Calculated properties

Calculations on atomic N adsorbed on Si(110), with one H on each top Si atom (coverage 0.80 per nm²) with r2SCAN+rVV10 (remark: at best metastable, as a reacted form is lower in r2SCAN+rVV10; a bond of the surface opens) yield a substrate deformation energy E_def,sub of 1.61 eV, an adsorbate-surface interaction energy E_int at the adsorbed geometry of -5.62 eV, an Ec^nl contribution to E_ads of -0.07 eV, an adsorption ΔZPE of 0.10 eV and a maximum harmonic frequency of the adsorbate of 1097 cm-1. Calculations on WOF4/α-cristobalite SiO2(101), single-silanol density 4.9 nm⁻² (intact molecule, surface coverage 0.61 nm^-2) with r2SCAN+rVV10 yield a substrate deformation energy E_def,sub of 0.17 eV, a deformation energy of the adsorbate of 0.18 eV, an adsorbate-surface interaction energy E_int at the adsorbed geometry of -1.45 eV, an Ec^nl contribution to E_ads of -0.21 eV, an adsorption ΔZPE of 0.02 eV and a maximum harmonic frequency of the adsorbate of 1068 cm-1. Calculations on SiMe3(NHSiMe3) adsorbed on hydroxylated α-Al2O3(0001), with 15.3 bridging OH per nm² (intact molecule, surface coverage 0.73 nm^-2) with r2SCAN+rVV10 yield a substrate deformation energy E_def,sub of 0.02 eV, a deformation energy of the adsorbate of 0.09 eV, an adsorbate-surface interaction energy E_int at the adsorbed geometry of -0.90 eV and an Ec^nl contribution to E_ads of -0.52 eV. Calculations on Hf(MeCp)2Me(OMe) adsorbed on amorphous HfO2 with 6.7 OH per nm² (coverage 0.42 per nm², intact) with r2SCAN+rVV10 (remark: one small patch, and a learned potential made the glass) yield a substrate deformation energy E_def,sub of 0.08 eV, a deformation energy of the adsorbate of 0.12 eV, an adsorbate-surface interaction energy E_int at the adsorbed geometry of -1.71 eV and an Ec^nl contribution to E_ads of -0.85 eV.